MgSn5 (P-62m), (10-10) surface, 4.9 Å film
functional: rev-vdW-DF2
remark: doubtful: it includes the strain energy of another functional's geometry
specific surface energy: 0.42 J m⁻²

gamma-Ni2SiO4, tungsten-for-nickel substitution, 12.5% W substitution
functional: PBEsol
remark: doubtful: the cell isn't fully relaxed
M_tot per cell: 12.39 μ_B
largest atomic spin magnetic moment: 1.528 μ_B

ordered AlP0.125As0.375Sb0.5 (Pm), neutral vacant antimony site (site 4 of 4), 32-site supercell
functional: r2SCAN+D4
remark: doubtful
M_tot per cell: 0.333 μ_B
largest atomic spin magnetic moment: 0.044 μ_B

(10-10) FeCo3Ni8 surface (P-31m), film thickness 11.0 Å
functional: HSEsol
remark: doubtful: the cells may be in different spin or electronic states, so their differences needn't come from the stated change
work function: 4.19 eV

MnAsS4, neutral sulfur-on-arsenic antisite defect in a sheet, 36-site supercell
functional: PBEsol
electronic DOS in a window of about ±0.4 eV centered on the Fermi energy: 0.292 states/eV per atom
spin polarisation in the vicinity of the Fermi level: -38.42 %
M_tot per cell: 13 μ_B
largest atomic spin magnetic moment: 2.298 μ_B

LaScPd2 (P4/mmm)
functional: r2SCAN
electronic DOS in a window of about ±0.4 eV centered on the Fermi energy: 0.806 states/eV per atom

La6YS8 (I4/mmm), neutral La vacancy, 30-atom cell
functional: r2SCAN
mean radial displacement of the defect's first coordination shell (positive outward): 0.044 Å
largest atomic shift in the host crystal: 0.074 Å

Ti2MnTe6 (P-3m1)
functional: rVV10
electronic DOS in a window of about ±0.4 eV centered on the Fermi energy: 0.611 states/eV per atom
spin polarisation in the vicinity of the Fermi level: -5.65 %
largest atomic spin magnetic moment: 2.998 μ_B

HfCoGe (P-62m)
functional: PBEsol
V/N: 14.7 Å^3/atom

RuPtCuAl6 (P4mm)
functional: MACE-MPA-0 (machine-learned potential)
V/N: 17.0 Å^3/atom

(010) ZrSSe surface (Pnma), film thickness 3.8 Å
functional: PBEsol
theoretical smallest direct gap: 1.341 eV

V5RhPt4 (P4/mmm)
functional: r2SCAN+SOC
remark: doubtful: it includes the strain energy of another functional's geometry
formation enthalpy: -0.57 eV/atom